{"compound": "hafnium germanate", "space_group": "P4/nbm", "system": "(100)-oriented surface, t_film = 10.2 Å", "method": "HSE06", "calculated energy band gap [eV]": 5.36}
{"compound": "LaCo2P2", "space_group": "P4/nmm", "system": "(100)-oriented surface, t_film = 4.0 Å", "method": "PBEsol+DMFT", "largest local d moment surviving at long times in the paramagnet [μB]": 0.622, "largest instantaneous d-shell magnetic moment [μB]": 1.515, "quasiparticle mass renormalisation": 1.732}